Simulation summary

With HSE, we obtain for ordered Sn0.25Ge0.75Se0.125S0.375Te0.5 (Pm) (remark: doubtful: it includes the strain energy of another functional's geometry) an energy of mixing from SnGe3Se2Te2 and SnGe3S2Te2 in the R3m structure of 15.15 meV/atom.